Computed values

* Ga$_2$AlIn$_3$P$_6$ (space group Cm, #8): GFN1-xTB (tight binding) Hill-averaged shear modulus G$_H$ 32.02 GPa, Hill Young's modulus E$_H$ 83.63 GPa, ω$_{max}$(Γ) of the simulation cell 375.2 cm⁻¹, mixing enthalpy with respect to Cm InGaP$_2$ and Cm InAlP$_2$ -13.82 meV per atom, polycrystalline Poisson's ratio ν (Hill average) 0.306, empirical-model Hv 4.835 GPa
* Sn$_5$Se$_6$ (space group C2/m, #12): PET-OMAD-S (machine-learned potential) Hill-averaged shear modulus G$_H$ 13.85 GPa, Hill Young's modulus E$_H$ 36.98 GPa, polycrystalline Poisson's ratio ν (Hill average) 0.335
* PuGa2 (space group Fd-3m): PET-OMat-S (machine-learned potential) Hill-averaged shear modulus G$_H$ 33.78 GPa, Hill Young's modulus E$_H$ 85.95 GPa, C11 121.9 GPa, C12 33.34 GPa, C44 28.15 GPa, ω$_{max}$(Γ) of the simulation cell 245.4 cm⁻¹
* HfSnS4 (space group C2/c): PET-OMAD-S+D3(BJ) (machine-learned potential) Hill-averaged shear modulus G$_H$ 25.85 GPa, Hill Young's modulus E$_H$ 64.51 GPa, polycrystalline Poisson's ratio ν (Hill average) 0.248
* MoV$_2$CrN$_4$ (space group P3m1, #156): PET-OMat-S (machine-learned potential) Hill-averaged shear modulus G$_H$ 238.0 GPa, Hill Young's modulus E$_H$ 582.1 GPa, C11 608.5 GPa, C12 180.1 GPa, C13 187.4 GPa, C33 862.2 GPa
* Pt$_3$PdNb$_4$Ge$_4$ (space group Pm, #6): PET-OMat-S (machine-learned potential) Hill-averaged shear modulus G$_H$ 67.52 GPa, Hill Young's modulus E$_H$ 181.4 GPa, ω$_{max}$(Γ) of the simulation cell 264.1 cm⁻¹, mixing enthalpy with respect to Pnma NbPtGe and Pnma NbPdGe -2.294 meV per atom, polycrystalline Poisson's ratio ν (Hill average) 0.343, polycrystalline longitudinal sound velocity 4.954 km s⁻¹
* Ag2CdSnS2Se2 (space group Fmm2): DFT (PBEsol) Hill-averaged shear modulus G$_H$ 14.51 GPa, Hill Young's modulus E$_H$ 40.15 GPa, polycrystalline Poisson's ratio ν (Hill average) 0.383
* NbMgCa$_4$O$_6$ (space group C2/m, #12): SevenNet-0 (machine-learned potential) Hill-averaged shear modulus G$_H$ 58.38 GPa, Hill Young's modulus E$_H$ 148.8 GPa, ω$_{max}$(Γ) of the simulation cell 435.8 cm⁻¹, mixing enthalpy with respect to C2/m Mg$_5$NbO$_6$ and C2/m Ca$_5$NbO$_6$ 23.95 meV per atom, polycrystalline Poisson's ratio ν (Hill average) 0.275, polycrystalline longitudinal sound velocity 6.802 km s⁻¹
* Co4P4TeSe3 (space group Pc): HSE06 hybrid DFT Hill-averaged shear modulus G$_H$ 111.3 GPa, Hill Young's modulus E$_H$ 260.2 GPa, mixing enthalpy with respect to Pbca CoPSe and Pbca CoPTe 21.00 meV per atom, polycrystalline Poisson's ratio ν (Hill average) 0.169, polycrystalline longitudinal sound velocity 6.493 km s⁻¹, aggregate shear-wave velocity V$_S$ 4.100 km s⁻¹
* Zn$_2$Au$_2$LaMg (space group P$\bar{3}$m1, #164): MACE-MPA-0 (machine-learned potential) Hill-averaged shear modulus G$_H$ 25.59 GPa, Hill Young's modulus E$_H$ 68.26 GPa, C11 122.1 GPa, C12 67.18 GPa, C13 41.57 GPa, C33 88.26 GPa
* GaSe (space group Fm-3m): MACE-MPA-0 (machine-learned potential) Hill-averaged shear modulus G$_H$ 28.19 GPa, Hill Young's modulus E$_H$ 72.51 GPa, C11 104.7 GPa, C12 32.44 GPa, C44 23.85 GPa, polycrystalline Poisson's ratio ν (Hill average) 0.286
* Tl$_3$OAt (space group P6$_3$/mmc, #194): PET-MAD-S 1.6 (machine-learned potential) Hill-averaged shear modulus G$_H$ 11.27 GPa, Hill Young's modulus E$_H$ 27.79 GPa, C11 30.29 GPa, C12 11.09 GPa, C13 6.79 GPa, C33 47.73 GPa